Simulation summary

An isolated [110] nanowire with a diameter of 0.98 nm, made of AlRh (Pm3̄m) (24 atoms per unit cell, composition Al₁₂Rh₁₂) was studied in RPBE on rescaled r²SCAN geometries (remark: not checked against measurements), where its excess energy over the bulk crystal (0 K) equals 0.711 eV/atom and its excess energy per nominal surface area (0 K) equals 2.05 J/m².
the elementary step MoOI* + * → MoO* + I* on Mo(111) was studied in optB88-vdW//rev-vdW-DF2 (remark: this method puts whole depositions too far uphill), where its reaction energy (each species adsorbed separately) equals -0.09 eV.
Within transition-state theory on rev-vdW-DF2//r²SCAN+rVV10 (no better than guessing on published processes), the initial uptake of MoO2Cl2 after the inhibitor (dimethylamino)trimethylsilane (100 Pa; a full layer wherever it stays) on a-WO₃ vs. a-HfO₂ substrate pair (the former modeling W native oxide with 4.1 OH/nm², the latter with 6.7 OH/nm²) (gas-phase precursor at a pressure of 10 Pa) (remark: this method missed its lab check on sticking probabilities; first steps on ideal surfaces, not a film's selectivity; one patch of a glass that a learned potential made; this approach missed its lab check on selectivity; uptake on oxidised W is rough) is found to have a log10 of the uptake rate on oxidised W over that on HfO2 (250 °C) of -12.4.
*CO₂ → *CO + *O on Ir(111) predosed with oxygen to 5.8 atoms nm⁻² (1.03 nm² surface supercell) was studied in r²SCAN+rVV10//rev-vdW-DF2 (remark: not checked against measurements), where its reaction energy (each species adsorbed separately) equals -0.45 eV.
Ni₂Al₃ with an amorphous structure (structure obtained by quenching the liquid) was studied in DFT (PBEsol) (remark: a learned potential made the glass), where its density of states at the Fermi level equals 0.33 states/(eV atom) and its energy above the P-3m1 crystal equals 0.188 eV/atom.
bis(N,N'-diisopropylacetamidinato)magnesium adsorbed on α-cristobalite SiO2(101) with 4.9 single silanols per nm² (coverage 0.61 per nm², reacted: MgC16H36N4 (with H2 from the surface, on O), 2 Mg-N bonds opened) was studied in rev-vdW-DF2//r²SCAN+rVV10 (remark: the same calculation in r2SCAN+rVV10 missed its lab check; other products may be lower), where its reactive adsorption energy from the gas (negative if exothermic) equals -3.32 eV.
Within LAK ΔSCF on r²SCAN geometries, an O atom (of a hydroxyl; neighbours Ga at 1.99 Å (which has 5 O), In at 2.23 Å (6 O); H at 0.992 Å; 0.99 Å from the defect) at interstitial H (charge -1; as a hydroxyl; nearest metals Ga at 2.5 Å, In at 2.6 Å, In at 2.7 Å, Ga at 2.8 Å and In at 3.1 Å) in amorphous multicomponent oxide with In, Ga and Zn cations in a mole ratio of 4:1:1 (remark: a learned potential made the glass; metals trap two of the electrons, and in HSE06 such forms are almost never as stable as charge +1; includes a lasting rearrangement of the glass; without the cell's charged background, about 0.2 eV higher per unit of positive charge) is found to have a core-level O 1s binding-energy shift (relative to its element's mean in the defect-free film) of 0.82 eV.
A Br atom (bonded to H, and to Ru of the surface) of intact adsorbed HBr on clean (110)-oriented RuAl surface (adsorption density 1.00 nm⁻²) was studied in RPBE ΔSCF on r²SCAN+rVV10 geometries (remark: its lab check passed, but had no case like this; at best metastable, as a reacted form is lower), where its core-level Br 3d5/2 binding energy (from the Fermi level, calibrated to one measured line) equals 70.71 eV.
Within r²SCAN+rVV10, Sc/Ta co-doped orthorhombic Pbcn ZrO₂ with 12.5% Sc and 12.5% Ta on the cation sites (0 GPa, Zr₂₄Sc₄Ta₄O₆₄ quasirandom supercell, single configuration) is found to have an effective coordination number of Sc of 5.8, a mean bond length of Sc of 2.108 Å, an effective coordination number of Zr of 5.7, a mean bond length of Zr of 2.092 Å, an effective coordination number of Ta of 5.7 and a mean bond length of Ta of 1.982 Å.
Within ωB97M-V//ωB97X-D3(BJ), the gas-phase dissociation InMe2(OMe)⁺ → InMe2⁺ + OCH3 (remark: not checked against measurements) is found to have a dissociation energy at 0 K of 0.93 eV.
Within r2SCAN meta-GGA, an In atom (bonded to 5 O; 3.44 Å from the defect) at interstitial H (charge -1; as a hydroxyl; nearest metals Ga at 2.5 Å, Zn at 2.7 Å, In at 2.8 Å, In at 3.1 Å and In at 3.1 Å) in a-InGaZnO₄ at a low density of 4.75 g/cm³ (remark: such values missed their lab check, which had only other elements; a learned potential made the glass; metals trap two of the electrons, and in HSE06 such forms are almost never as stable as charge +1; includes a lasting rearrangement of the glass) is found to have a quadrupole coupling C_Q of ¹¹⁵In of 367 MHz and a field-gradient asymmetry η of 0.13.
Within HSE06 on r²SCAN geometries, a Ga atom (with a share of the trapped electrons; neighbours O at 1.85, 1.88 and 1.93 Å; nearest metal In at 2.56 Å; 4.25 Å from the defect) at interstitial H (charge -1; as a hydroxyl; nearest metals In at 2.7 Å, In at 2.7 Å, In at 2.7 Å, Ga at 2.8 Å and In at 3.2 Å) in a-In-Ga-O (cation ratio In:Ga = 3:1) (remark: such values missed their lab check; a learned potential made the glass; metals trap two of the electrons, and in HSE06 such forms are almost never as stable as charge +1; includes a lasting rearrangement of the glass) is found to have a quadrupole coupling C_Q of ⁷¹Ga of -13.6 MHz and a field-gradient asymmetry η of 0.52.
the Wulff shape of antipolar orthorhombic (Pbca) ZrO2 (long axis a, with water at a chemical potential of -1.0 eV from a free molecule's energy at 0 K, built from the faces (001), (010), (011), (100), (201), (210), (211)) was studied in r²SCAN+rVV10 (remark: not checked against measurements), where its area share of the (210) faces equals 0.0 %.
substitutional Si at a top-layer Al site of the Al/Co-terminated CoAl(110) surface was studied in RPBE on rescaled rev-vdW-DF2 geometries (remark: the same calculation in rev-vdW-DF2 missed its lab check on pure metals), where its substitution energy (Si taken from solid Si, Al returned to solid Al) equals -0.32 eV and its segregation energy (from the like site 4.1 Å deep, negative if this site is favored) equals -0.27 eV.
the polar Pca2₁ phase of Hf₀.₅Zr₀.₅O₂ with 12.5 cat.% Sm and compensating vacancies on 3.12% of O sites (no applied stress, random alloy modelled by one Hf₁₄Zr₁₄Sm₄O₆₂ SQS, single-domain, axis convention: 1 the longest axis, 3 parallel to P on the fluorite-referenced branch) was studied in DFT-LDA (remark: not checked against measurements; the polar phase is strongly distorted), where its elastic constant C44 equals 62 GPa, its elastic constant C55 equals 67 GPa and its elastic constant C66 equals 84 GPa.
AlRhLi₂ (F4̄3m) was studied in r²SCAN with spin–orbit coupling (remark: not checked against measurements), where its ballistic conductance per area (across the (001) plane) equals 0.799 ×10¹⁵ S/m², its ballistic conductance per area (across the (110) plane) equals 0.754 ×10¹⁵ S/m², its ballistic conductance per area (across the (111) plane) equals 0.762 ×10¹⁵ S/m² and its ballistic conductance per area (mean over all planes) equals 0.775 ×10¹⁵ S/m².